Formula; Space group; Method; Calculated band gap [eV]
Cs₂CuO₂; I4/mmm, #139; HSE06; 2.10